Computed values

Task: estimate the DFT-r2SCAN result for the (0001) face of B1 Pt4 (space group No. 166) (5.3 Å slab).
Answer: surface energy per unit area 1.31 J m⁻²

Task: estimate the PET-OMat-S (machine-learned potential) result for the (010) face of Pb1 S3 Sn1 (space group No. 62) (7.8 Å slab).
Answer: surface energy per unit area 0.19 J m⁻²

Q: What does rev-vdW-DF2 give for the (001) surface of BaScAuTe3 (space group P21/m) (9.6 Å film) (remark: doubtful: it includes the strain energy of another functional's geometry)?
A: The surface energy per unit area is 0.39 J m⁻².

Q: What does PET-OMat-S+D3(BJ) (machine-learned potential) give for the (11-20) face of ordered Mg0.5Hg0.5S (space group No. 166) (7.9 Å slab)?
A: The surface energy per unit area is 0.46 J m⁻².